diffusion of the Si self-interstitial along the coincidence interface of Si-terminated NiSi2(111) with Ti-terminated TiN(111), matched at 7:12 surface cells, rotated by 10.9°, TiN strained by -2.8% and -2.8% by DFT (r2SCAN) (remark: this method missed its lab check; an idealized interface; a path might leave an antisite behind) -> energy barrier to migration along [-101] 1.76 eV, energy barrier to migration along [1-21] 1.76 eV
diffusion of the interstitial O along the coincidence interface of RuAl(110) with Ti(0001), matched at 10:18 surface cells, rotated by 5.3°, Ti strained by -2.2% and -4.2% by RPBE (remark: the same calculation in r2SCAN missed its lab check; an idealized interface; the defect probably lies lower away from the interface) -> energy barrier to migration along [001] 1.15 eV, energy barrier to migration along [1-10] 1.15 eV, lowest-direction migration energy relative to bulk -0.11 eV, migration barrier in the easiest direction minus the bulk's, plus the segregation energy -2.97 eV
diffusion of the pair of substitutional Mo and a vacancy on Ni sites along the Σ5 (310)[001] symmetric tilt grain boundary in CsCl-type NiAl by DFT (r2SCAN) (remark: not checked against measurements; a lower path may exist) -> energy barrier to migration along [001] 2.34 eV
IrSi (Pnma, #62), diffusion of interstitial Ni, short axis b, intermediate axis a, long axis c by DFT (r2SCAN) (remark: not checked against measurements) -> activation energy for migration in the [010] direction 1.96 eV, migration energy for three-dimensional diffusion 2.46 eV, solution energy at the highest saddle point, relative to bulk Ni 2.77 eV
theta-Al<sub>2</sub>O<sub>3</sub>, diffusion of interstitial C, path: the lowest for long-range travel along one line, charge -2 by hybrid DFT (HSE06) (remark: not checked against measurements) -> migration barrier 1.47 eV, ΔV<sub>m</sub> (> 0 if the migration barrier rises under compression) -4.0 Å3, rate of change of the diffusion barrier with equibiaxial tensile strain in the (001) plane 129 meV/%, change in migration barrier per unit tensile strain, uniaxial stress along [100] 118 meV/%
diffusion of the pair of substitutional Mg and a vacancy on Ru sites in bulk CsCl-type RuAl by DFT (PBEsol) (remark: not checked against measurements) -> migration energy 2.45 eV
rutile SnO<sub>2</sub>, diffusion of interstitial Ca, path: the lowest for long-range travel along one line, charge +2 by DFT (r2SCAN) (remark: not checked against measurements) -> migration barrier 0.20 eV, ΔV<sub>m</sub> (> 0 if the migration barrier rises under compression) 0.1 Å3, rate of change of the diffusion barrier with equibiaxial tensile strain in the (001) plane -35 meV/%, change in migration barrier per unit tensile strain, uniaxial stress along [100] -7 meV/%
Ti (P6<sub>3</sub>/mmc, #194), diffusion of interstitial Ni by RPBE on r2SCAN geometries (remark: not checked against measurements; activation energies built on it missed their lab check) -> activation energy for migration in the [001] direction 0.12 eV
WN (Pm-3m, #221), diffusion of interstitial Sb by optB86b-vdW on r2SCAN geometries (remark: not checked against measurements) -> migration energy for three-dimensional diffusion 4.53 eV, solution energy at the highest saddle point, relative to bulk Sb 9.88 eV, energy cost of the true interstitial over the most stable form, where it replaces a host atom on its site 0.83 eV, activation energy for migration as a true interstitial, with no stop on a host atom's site 3.70 eV
Ni2Al3 (P-3m1), Ta migration by the vacancy mechanism, on Al's site, paired with a vacancy of Al by RPBE on r2SCAN geometries (remark: not checked against measurements; activation energies built on it missed their lab check) -> E<sub>m</sub> in the (001) plane 0.84 eV, upper limit on the migration energy for diffusion in all three dimensions 0.97 eV, maximum saddle-point energy of the dopant-moving jumps, with the lowest dopant–vacancy pair as zero 0.84 eV
TaN (P-62m, #189), vacancy-mediated migration of Bi, substituting for Ta, as a complex with a vacant Ta site by DFT (r2SCAN) (remark: not checked against measurements; activation energies built on it missed their lab check) -> activation energy for migration in the [001] direction 4.95 eV, upper limit on the migration energy for diffusion in all three dimensions 6.30 eV, maximum saddle-point energy of the dopant-moving jumps, with the lowest dopant–vacancy pair as zero 0.55 eV
diffusion of the interstitial F in bulk C11b MoSi2 by DFT (PBEsol) (remark: not checked against measurements) -> migration energy 0.24 eV
Ni<sub>2</sub>Si (Pnma, #62), vacancy-mediated migration of Zn, at a Ni lattice site with a paired Ni vacancy, cell axes ordered b < a < c by DFT (r2SCAN) (remark: not checked against measurements; activation energies built on it missed their lab check) -> activation energy for migration in the [010] direction 1.22 eV, upper limit on the migration energy for diffusion in all three dimensions 1.40 eV, maximum saddle-point energy of the dopant-moving jumps, with the lowest dopant–vacancy pair as zero 1.17 eV
RuSi (Pm-3m, #221), vacancy-mediated migration of Ti, substituting for Si, as a complex with a vacant Si site by PBEsol on r2SCAN geometries (remark: not checked against measurements; activation energies built on it missed their lab check) -> migration energy for three-dimensional diffusion 3.86 eV, maximum saddle-point energy of the dopant-moving jumps, with the lowest dopant–vacancy pair as zero 3.86 eV
Au (Fm-3m, #225), vacancy-mediated migration of Ir, substituting for Au, as a complex with a vacant Au site by PBEsol on r2SCAN geometries (remark: not checked against measurements) -> migration energy for three-dimensional diffusion 1.72 eV, maximum saddle-point energy of the dopant-moving jumps, with the lowest dopant–vacancy pair as zero 1.72 eV, solute–vacancy binding energy (positive = attractive) 0.01 eV
Ta<sub>4</sub>N<sub>3</sub> (I4/mmm, #139), diffusion of interstitial Mo, defect rock salt, vacancies ordered by DFT (r2SCAN) (remark: not checked against measurements; the ideal crystal is unstable in this method; a lower path may be missing) -> migration energy for three-dimensional diffusion 2.55 eV, solution energy at the highest saddle point, relative to bulk Mo 10.92 eV
PtAl2 (Fm-3m), K migration by the vacancy mechanism, on Al's site, paired with a vacancy of Al by optB86b-vdW on r2SCAN geometries (remark: not checked against measurements; activation energies built on it missed their lab check) -> migration energy for three-dimensional diffusion 1.55 eV
RuTi (Pm-3m, #221), vacancy-mediated migration of Os, substituting for Ti, as a complex with a vacant Ti site by PBEsol on r2SCAN geometries (remark: not checked against measurements; an upper bound; activation energies built on it missed their lab check) -> migration energy for three-dimensional diffusion 2.98 eV, maximum saddle-point energy of the dopant-moving jumps, with the lowest dopant–vacancy pair as zero 1.97 eV
Mo3Si (Pm-3n), Ni migration by the vacancy mechanism, on Mo's site, paired with a vacancy of Mo by RPBE on r2SCAN geometries (remark: not checked against measurements; an upper bound; activation energies built on it missed their lab check) -> migration energy for three-dimensional diffusion 1.95 eV, maximum saddle-point energy of the dopant-moving jumps, with the lowest dopant–vacancy pair as zero 0.93 eV
V<sub>2</sub>N (P-31m, #162), vacancy-mediated migration of Ca, V-site substitutional–vacancy pair, vacancy also on the V site by DFT (r2SCAN) (remark: not checked against measurements; activation energies built on it missed their lab check) -> migration energy for three-dimensional diffusion 3.46 eV, maximum saddle-point energy of the dopant-moving jumps, with the lowest dopant–vacancy pair as zero 3.30 eV
Ti<sub>2</sub>AlN (P6<sub>3</sub>/mmc, #194), diffusion of interstitial Os by DFT (r2SCAN) (remark: not checked against measurements) -> E<sub>m</sub> in the (001) plane 0.64 eV, solution energy at the highest saddle point, relative to bulk Os 2.45 eV
OsAl (Pm-3m, #221), vacancy-mediated migration of Ni, substituting for Os, as a complex with a vacant Os site by optB86b-vdW on r2SCAN geometries (remark: not checked against measurements; an upper bound; activation energies built on it missed their lab check) -> migration energy for three-dimensional diffusion 2.94 eV, maximum saddle-point energy of the dopant-moving jumps, with the lowest dopant–vacancy pair as zero 2.18 eV
Pd2Si (P-62m), Ag migration by the interstitial mechanism by RPBE on r2SCAN geometries (remark: not checked against measurements; the whole cell distorts, so it may depend on the cell's size) -> E<sub>m</sub> in the (001) plane 3.02 eV, upper limit on the migration energy for diffusion in all three dimensions 3.15 eV, solution energy at the highest saddle point, relative to bulk Ag 3.86 eV
Ti<sub>5</sub>Si<sub>3</sub> (P6<sub>3</sub>/mcm, #193), vacancy-mediated migration of Hf, substituting for Ti, as a complex with a vacant Ti site by optB86b-vdW on r2SCAN geometries (remark: not checked against measurements; a structure wasn't relaxed in its final electronic state; activation energies built on it missed their lab check) -> activation energy for migration in the [001] direction 2.78 eV, upper limit on the migration energy for diffusion in all three dimensions 3.61 eV, maximum saddle-point energy of the dopant-moving jumps, with the lowest dopant–vacancy pair as zero 2.68 eV